Simulation summary

| Formula | Space group | Case | Method | Result |
|---|---|---|---|---|
| ordered Sb₂Se₀.₅Te₂.₅ | - | sheet, biaxial in-plane strain ε = +1% | PBE0@PBE | calculated E_gap 1.39 eV |
| Sn4S5Se3 | P3m1 | - | PBE+D3(BJ) | formation energy from the elements -0.21 eV atom⁻¹ |